DFT results

[vdW-DF3-opt2] BiGaSe3 in Ama2: D_calc = 5.91 g/cm3, E_compound − E_competing phases = 42 meV per atom
[DFT-HSE06] RhGeF6 in P-1: formation energy = -2.14 eV/atom
[DFT-r2SCAN] WIr2 in Pnma: bulk modulus K = 370 GPa
[DFT-r2SCAN] Na4V2O7 in P212121: formation energy = -2.41 eV/atom [experiment: Na4V2O7 (phase not stated): formation enthalpy -2917 kJ/mol, or -2.326 eV/atom (298 K)]
[DFT-r2SCAN] Hf6Ti4Ta2Pd16C in P4/mmm, ISPIN = 1: D_calc = 11.81 g/cm3, cohesive energy per atom = 5.72 eV/atom, DOS(E_F) = 0.671 per eV per atom
[DFT-HSE06] Cu2SiTe2Se in Cc: calculated band-gap energy = 0.76 eV
[DFT-r2SCAN] NaIrCdH6 in F-43m: atomic volume = 10.7 A^3/atom
[DFT-r2SCAN] Sc10V10C19 in R-3m: shear modulus μ = 137 GPa, modulus of elasticity = 332 GPa
[DFT-HSE06] pyrochlore Ho2V2O7 (remark: 4f moments left out): maximum atomic magnetic moment μ_max = 0.82 μ_B, μ_0M_s = 0.19 T, energy by which FM order is favored over the best competing order = 5 meV per magnetic atom
[DFT-r2SCAN] Ba2HoBiO6 in R-3: atomic volume = 15.8 A^3/atom
[r²SCAN+rVV10] CuHgBe2GaTe5 in C2221: atomic volume = 26.5 A^3/atom
[r²SCAN+U] MgW4O12 in P1 (remark: the crystal is unstable): decomposition energy per O2 released = 4.55 eV per molecule
[DFT-r2SCAN] NaFe10Co12Bi2 in Pmma (remark: the magnetic order is undecided): net magnetization = 2.02 Bohr magnetons per atom
[G0W0@r²SCAN (with r²SCAN's spin-orbit coupling added)] Zn4GaAlAs2Se4 in C222: calculated minimum direct band gap (G0W0+SOC) = 2.16 eV, calculated energy difference between the lowest direct and fundamental quasiparticle gaps (G₀W₀ including spin–orbit coupling) = 0.00 eV
[DFT-HSE06] NaBeN in P4/nmm: calculated band-gap energy = 3.01 eV
[DFT-r2SCAN] Cs3BiO3 in P213, (100) surface: surface energy γ = 0.29 J/m2
[RPBE] Ta7Ni18Pd3 (001) surface in Pmmn: E_ads(O) from RPBE = -1.70 eV, E_ads(C) from RPBE = 2.08 eV, ΔE_C* − ΔE_O* (RPBE) = 3.77 eV
[DFT-r2SCAN] Y2TeO6 in P321: D_calc = 5.42 g/cm3, E_compound − E_competing phases = 12 meV per atom, cohesive energy per atom = 5.84 eV/atom
[r²SCAN+rVV10] InGaSn2 in I-42d: atomic volume = 25.2 A^3/atom
[r²SCAN+D4] BiCu2SbS4 in Pm: formation energy = -0.29 eV/atom
[DFT-r2SCAN] Rh5Cd2SiB2 in Pmc21: atomic volume = 13.2 A^3/atom
[r²SCAN+rVV10] CaPTe3 (0001) surface in R-3: surface energy γ = 0.12 J/m2
[DFT-r2SCAN] Li2CuAl (110) surface in F-43m: work function Φ = 3.79 eV
[r²SCAN+DMFT at 600 K with a fixed double counting] Fe2HfAl in Fm-3m, double counting: fixed, kelvin: 600: relative DMFT spectral weight of the magnetic ions at the poorer gap edge (taken as 0 for no gap or a gap set by a wide band) = 0.00 %